DFT results

clean (111) surface of copper in comparison with amorphous Al₂O₃ bearing 7.2 OH per square nanometer, initial uptake of isopropoxodimethylaluminium after the inhibitor bis(dimethylamino)dimethylsilane (100 Pa; a layer with a one-molecule gap in each cell wherever it stays), precursor partial pressure 10 Pa by transition-state theory on r²SCAN+rVV10 (no better than guessing on published processes) (remark: this method missed its lab check on sticking probabilities; first steps on ideal surfaces, not a film's selectivity; one patch of a glass that a learned potential made; the slab has a lower form; this approach missed its lab check on selectivity) -> log10 of the uptake selectivity for Cu(111) over Al₂O₃ (ratio of rates) at 150 °C 0.0